With RPBE//r2SCAN+rVV10, we obtain for 1-hexyne adsorbed on Ru (0001), bare (supercell area of 1.01 nm²) (remark: not checked against measurements) a ΔE$_{ads}$ for the molecularly adsorbed state (negative = stable) of -1.83 eV.
Calculations on H2 adsorbed on AlN(0001) with 0.75 ML NH$_2$ and 0.25 ML NH$_3$ on the surface Al atoms, after the reaction N-H* + MoOCl$_4$ → N-MoOCl$_3$* + HCl (supercell area of 1.00 nm²) with r2SCAN+rVV10 (remark: not checked against measurements; the polar slab has an unscreened field; the precursor's own reaction is doubtful; the reference surface relaxed to a lower form) yield a ΔE$_{ads}$ for the molecularly adsorbed state (negative = stable) of -0.07 eV.
Calculations on 2,2,6,6-tetramethyl-3,5-heptanedione (enol) adsorbed on amorphous HfO$_2$ film surface with an areal OH density of 6.7/nm² (supercell area of 2.39 nm²) with ωB97M-V//r2SCAN+rVV10 (remark: not checked against measurements; one patch of a glass that a learned potential made) yield a ΔE$_{ads}$ for the molecularly adsorbed state (negative = stable) of -1.76 eV.
With rev-vdW-DF2//r2SCAN+rVV10, we obtain for HfCl4 adsorbed on a full inhibitor layer of aniline (bound by aniline + OH* → C6H6N* + H2O; 4.5 per nm²), less one molecule per cell, on amorphous Al$_2$O$_3$ film surface with an areal OH density of 7.2/nm² (supercell area of 1.11 nm²) (remark: not checked against measurements; one patch of a glass that a learned potential made; the slab has a lower form) a ΔE$_{ads}$ for the molecularly adsorbed state (negative = stable) of -1.10 eV.
With rev-vdW-DF2//r2SCAN+rVV10, we obtain for tricarbonyl(1,3-cyclohexadiene)ruthenium adsorbed on a full inhibitor layer of acetic acid (bound by AcOH + NH2* → C2H3O2* + NH3; 4.3 per nm²), less one molecule per cell, on amorphous Si$_3$N$_4$ film surface with NH$_2$ and NH site densities of 4.3 and 4.3 nm⁻², respectively (supercell area of 1.16 nm²) (remark: not checked against measurements; one patch of a glass that a learned potential made; the slab has a lower form) a ΔE$_{ads}$ for the molecularly adsorbed state (negative = stable) of -0.64 eV.
Calculations on tricarbonyl(trimethylenemethane)ruthenium adsorbed on a full inhibitor layer of ethanol (bound by EtOH → C2H5O* + ½ H2; 5.9 per nm²) on Mo (110), bare (supercell area of 1.54 nm²) with optB88-vdW//r2SCAN+rVV10 (remark: not checked against measurements; it binds more strongly between the inhibitors) yield a ΔE$_{ads}$ for the molecularly adsorbed state (negative = stable) of -0.54 eV.
With rev-vdW-DF2//r2SCAN+rVV10, we obtain for MoCl5 adsorbed on a full inhibitor layer of butanoic acid (bound by nPrCOOH + OH* → C4H7O2* + H2O; 3.4 per nm²), less one molecule per cell, on amorphous SiO$_2$ film surface with an areal OH density of 4.1/nm² (supercell area of 1.45 nm²) (remark: not checked against measurements; one patch of a glass that a learned potential made; the slab has a lower form) a ΔE$_{ads}$ for the molecularly adsorbed state (negative = stable) of -1.03 eV.
Calculations on RuO4 adsorbed on a full inhibitor layer of hexafluoroacetylacetone (enol) (bound by Hhfac → C5HO2F6* + ½ H2; 2.7 per nm²), less one molecule per cell, on Cu (111), bare (supercell area of 1.48 nm²) with rev-vdW-DF2//r2SCAN+rVV10 (remark: not checked against measurements) yield a ΔE$_{ads}$ for the molecularly adsorbed state (negative = stable) of -2.63 eV.
Calculations on tetrakis(ethylmethylamido)hafnium adsorbed on a full inhibitor layer of ethanol (bound by EtOH → C2H5O* + ½ H2; 6.7 per nm²), less one molecule per cell, on W (110), bare (supercell area of 1.48 nm²) with r2SCAN+rVV10 (remark: not checked against measurements; the reference layer relaxed to a lower form) yield a ΔE$_{ads}$ for the molecularly adsorbed state (negative = stable) of -0.84 eV.
With optB88-vdW//r2SCAN+rVV10, we obtain for H2 adsorbed on hydroxylated monoclinic ZrO2(-111), with 4.5 bridging OH per nm², carrying the product of MoCl5 → MoCl4* + Cl* (supercell area of 1.33 nm²) (remark: not checked against measurements; the precursor's own reaction is doubtful; the reference surface relaxed to a lower form) a ΔE$_{ads}$ for the molecularly adsorbed state (negative = stable) of -0.14 eV.
Calculations on bis(cyclopentadienyl)ruthenium adsorbed on a full inhibitor layer of ethanol (bound by EtOH → C2H5O* + ½ H2; 6.7 per nm²) on bare TiN(100) (1.78 nm² cell) with rev-vdW-DF2//r2SCAN+rVV10 (remark: not checked against measurements) yield a ΔE$_{ads}$ for the molecularly adsorbed state (negative = stable) of -0.41 eV.